{"formula": "a-HfO₂ with a surface OH coverage of 6.7 per nm²", "case": "reaction C5H9O2* + H2O → tBuCOOH + OH* at a full inhibitor layer of pivalic acid (bound by tBuCOOH + OH* → C5H9O2* + H2O; 3.3 per nm²), in-plane cell area 1.19 nm²", "xc": "r²SCAN+rVV10", "remark": "one patch of a glass that a learned potential made", "length of the new H-O bond in the product [Å]": 0.96, "length of the new O-Hf bond in the product [Å]": 1.97}